DFT results

Within r2SCAN on r2SCAN+rVV10 geometries, an unsupported (-111) nanosheet comprising 6 cationic layers of m-Hf0.5Zr0.5O2 (P21/c) (Hf and Zr in alternate planes, with 2 H2O taken up on each face, doped with 1 Sr for Hf and 1 O vacancy per 44 Å² cell, dopants in the outermost cation layer at the face with the higher vacuum level before doping) (remark: not checked against measurements) is found to have a dopant formation energy with rock-salt SrO as source and monoclinic HfO2 as sink of -0.542 eV per Sr.